Calculated properties

1. TiNb5Co4Ni2 in Imm2: r²SCAN (remark: doubtful: the cells may be in different spin or electronic states, so their differences needn't come from the stated change) DOS within ~0.4 eV of E_F 0.918 states/eV per atom
2. SnMn₂YSi in I4mm, #107, +1% uniaxial strain along [110]: r²SCAN DOS within ~0.4 eV of E_F 0.521 states/eV per atom, maximum atom-resolved spin moment 2.613 μB
3. SrCaNi8Sn4 in I422, +1.6% biaxial strain in the (110) plane: MS-B86bl DOS within ~0.4 eV of E_F 0.727 states/eV per atom
4. SnFeMn in Pnma, #62, -3.6% biaxial strain in the (001) plane: vdW-DF-cx DOS within ~0.4 eV of E_F 0.831 states/eV per atom, spin polarization ratio near the Fermi energy -32.65 %, maximum atom-resolved spin moment 2.502 μB
5. GaAuNb in P6̄m2, #187: HSEsol DOS within ~0.4 eV of E_F 0.416 states/eV per atom
6. CrTi₅N₆ in C2/m, #12: GGA-PBEsol (remark: not the ground state) DOS within ~0.4 eV of E_F 0.499 states/eV per atom, spin polarization ratio near the Fermi energy 14.41 %, maximum atom-resolved spin moment 1.750 μB
7. R-phase TiNi in P3̄, #147, +1% uniaxial strain along [0001]: DFT-LDA DOS within ~0.4 eV of E_F 1.217 states/eV per atom
8. CuNiCr₂ in P4/mmm, #123: SCAN+rVV10 DOS within ~0.4 eV of E_F 0.896 states/eV per atom, maximum atom-resolved spin moment 2.435 μB